Task: estimate the PBE+D3(BJ) result for a sheet of Hf2TiS6 in C2/m (1-layer-thick film).
Answer: electron affinity 5.56 eV

Q: What does DFT-HSE06 give for a sheet of Ge2SSe in Pmc2_1 (1-layer-thick film)?
A: The electron affinity is 3.03 eV.